Calculated properties

We ran DFT-r2SCAN on SnGe3C2 (P3m1) and found that its formation energy from the elements is 0.62 eV atom⁻¹.

When CoAg3Sn4 (P-3m1) is calculated with r²SCAN+rVV10, the density of electronic states g(E) within roughly 0.2 eV on either side of the Fermi level is 0.390 states/eV per atom.

We ran r²SCAN+D3(BJ) on Ga4In2SeS5 (Cm) and found that its formation energy from the elements is -0.74 eV atom⁻¹.

When MnAg3 (Pm-3m) is calculated with BLYP (remark: not the ground state), the formation energy from the elements is 0.18 eV atom⁻¹.